DFT results

When NiGe3 (space group R-3m, no. 166) is calculated with DFT-r2SCAN, the mass density is 6.32 g cm⁻³, the formation energy ΔEcp relative to the most competing phases is 117 meV/atom, the cohesive energy is 4.09 eV per atom and the N(EF) is 0.28 per eV per atom.

We ran DFT-r2SCAN on GeRuO4 (space group P21/c) and found that its mass density is 6.61 g cm⁻³, its formation energy ΔEcp relative to the most competing phases is 7 meV/atom and its cohesive energy is 5.09 eV per atom.

When FrBiPo2 (space group R-3m, no. 166) is calculated with r2SCAN+rVV10, the mass density is 8.02 g cm⁻³ and the formation energy ΔEcp relative to the most competing phases is -17 meV/atom.

We ran r2SCAN+rVV10 on HgCd2BeTe4 (space group P2_1, no. 4) and found that its mass density is 6.32 g cm⁻³, its formation energy ΔEcp relative to the most competing phases is 26 meV/atom and its cohesive energy is 2.55 eV per atom.

When Co4BeSi8 (space group Cmmm, no. 65) is calculated with DFT-r2SCAN, the mass density is 5.09 g cm⁻³, the cohesive energy is 4.91 eV per atom and the N(EF) is 0.179 per eV per atom.

We ran r2SCAN+U+rVV10 on NiCo2SnO6 (space group C2/m, no. 12) and found that its mass density is 6.25 g cm⁻³ and its formation energy ΔEcp relative to the most competing phases is 132 meV/atom.

We ran DFT-r2SCAN on YCuS2 (space group P21/c) and found that its mass density is 4.84 g cm⁻³, its formation energy ΔEcp relative to the most competing phases is -9 meV/atom and its cohesive energy is 5.09 eV per atom.

When Cs8CrO5(N3)3F (space group P1, no. 1) is calculated with r2SCAN+rVV10, the mass density is 4.06 g cm⁻³, the formation energy ΔEcp relative to the most competing phases is 34 meV/atom and the cohesive energy is 3.99 eV per atom.

When ordered Ba0.5Ca0.5S (space group C2/m, no. 12) is calculated with DFT-r2SCAN, the mass density is 3.52 g cm⁻³, the formation energy ΔEcp relative to the most competing phases is 79 meV/atom and the cohesive energy is 4.87 eV per atom.

When CBi (space group C2/m, no. 12) is calculated with r2SCAN+rVV10, the mass density is 6.52 g cm⁻³, the formation energy ΔEcp relative to the most competing phases is 966 meV/atom, the cohesive energy is 4.16 eV per atom and the N(EF) is 0.01 per eV per atom.

When FeNiGe (space group Pnma, no. 62) (without spin polarization) is calculated with DFT-r2SCAN, the mass density is 9.11 g cm⁻³, the cohesive energy is 4.26 eV per atom and the N(EF) is 1.011 per eV per atom.

When CuO2 (space group C2/c, no. 15) is calculated with r2SCAN+U, the mass density is 5.22 g cm⁻³ and the formation energy ΔEcp relative to the most competing phases is 189 meV/atom.

We ran r2SCAN+rVV10 on CrMo4O15 (space group P1, no. 1) and found that its mass density is 4.31 g cm⁻³ and its cohesive energy is 5.50 eV per atom.

When Rb2W2O3(O2)4·3H2O (space group P-1, no. 2) is calculated with DFT-r2SCAN, the mass density is 4.34 g cm⁻³, the formation energy ΔEcp relative to the most competing phases is 133 meV/atom and the cohesive energy is 4.33 eV per atom.

When MnSc2O4(OH) (space group P1, no. 1) is calculated with r2SCAN+rVV10, the mass density is 3.91 g cm⁻³, the formation energy ΔEcp relative to the most competing phases is 59 meV/atom and the cohesive energy is 6.07 eV per atom.

When CoPd5Si2 (space group P2_1/m, no. 11) is calculated with DFT-r2SCAN, the mass density is 9.48 g cm⁻³, the cohesive energy is 4.79 eV per atom and the N(EF) is 0.287 per eV per atom.

When SrTaCu2As3 (space group P222_1, no. 17) is calculated with r2SCAN+rVV10, the mass density is 7.02 g cm⁻³, the formation energy ΔEcp relative to the most competing phases is 99 meV/atom, the cohesive energy is 4.51 eV per atom and the N(EF) is 0.10 per eV per atom.

When MnAuNbS4 (space group Imma, no. 74) is calculated with r2SCAN+rVV10, the mass density is 5.69 g cm⁻³, the formation energy ΔEcp relative to the most competing phases is 114 meV/atom, the cohesive energy is 4.54 eV per atom and the N(EF) is 0.32 per eV per atom.

We ran DFT-r2SCAN on Re6Mn23 (space group Fmm2, no. 42) and found that its mass density is 10.11 g cm⁻³, its formation energy ΔEcp relative to the most competing phases is 45 meV/atom, its cohesive energy is 4.09 eV per atom and its N(EF) is 0.69 per eV per atom.

We ran DFT-r2SCAN on NdHfAl2 (space group R-3m, no. 166) and found that its mass density is 7.03 g cm⁻³, its formation energy ΔEcp relative to the most competing phases is 46 meV/atom and its N(EF) is 0.54 per eV per atom.

When NaTlMgTiNbTe5 (space group Pm, no. 6) is calculated with DFT-r2SCAN, the mass density is 6.21 g cm⁻³, the formation energy ΔEcp relative to the most competing phases is 71 meV/atom, the cohesive energy is 3.47 eV per atom and the N(EF) is 0.15 per eV per atom.

We ran DFT-r2SCAN on MnO2 (space group P-31m) and found that its mass density is 5.38 g cm⁻³, its formation energy ΔEcp relative to the most competing phases is 65 meV/atom and its cohesive energy is 4.91 eV per atom. Measurements on MnO2 (phase not stated) find a cohesive energy of 1299.1 kJ/mol (298 K). Measurements on MnO2 (rutile, P42/mnm) find a density of 5.026 g/cm³.

We ran r2SCAN+rVV10 on AgBi3 (space group P-3m1, no. 164) and found that its mass density is 9.89 g cm⁻³, its formation energy ΔEcp relative to the most competing phases is 19 meV/atom and its N(EF) is 0.17 per eV per atom.

When Ba2MoSnAs4 (space group P21/m) is calculated with DFT-r2SCAN, the mass density is 5.33 g cm⁻³, the formation energy ΔEcp relative to the most competing phases is 156 meV/atom and the cohesive energy is 3.73 eV per atom.

When TiSn3Sb5 (space group Pmmm, no. 47) is calculated with r2SCAN+rVV10, the mass density is 6.89 g cm⁻³, the formation energy ΔEcp relative to the most competing phases is 58 meV/atom and the cohesive energy is 3.36 eV per atom.

When AlIr(OH)6 (space group P2_1, no. 4) is calculated with DFT-r2SCAN, the mass density is 5.34 g cm⁻³, the formation energy ΔEcp relative to the most competing phases is 44 meV/atom and the cohesive energy is 4.37 eV per atom.

We ran r2SCAN+U+rVV10 on CoSn2O2F3 (space group Pc, no. 7) and found that its mass density is 5.53 g cm⁻³.

When Sc(BrO3)(SeO4) (space group P3) is calculated with DFT-r2SCAN, the mass density is 3.22 g cm⁻³ and the cohesive energy is 3.92 eV per atom.

We ran r2SCAN+U on Co5AsO8 (space group C2/m, no. 12) and found that its mass density is 5.60 g cm⁻³ and its formation energy ΔEcp relative to the most competing phases is 31 meV/atom.

We ran DFT-r2SCAN on Hf2TaC2N (space group P4/nmm, no. 129) and found that its mass density is 13.61 g cm⁻³, its formation energy ΔEcp relative to the most competing phases is 38 meV/atom, its cohesive energy is 8.03 eV per atom and its N(EF) is 0.28 per eV per atom.

We ran r2SCAN+rVV10 on ZrSb (space group Fm-3m) and found that its mass density is 7.16 g cm⁻³, its formation energy ΔEcp relative to the most competing phases is 138 meV/atom, its cohesive energy is 5.09 eV per atom and its N(EF) is 0.64 per eV per atom.

We ran DFT-r2SCAN on MnGeO4 (space group P2/c, no. 13) and found that its mass density is 5.81 g cm⁻³, its formation energy ΔEcp relative to the most competing phases is 35 meV/atom and its cohesive energy is 4.96 eV per atom.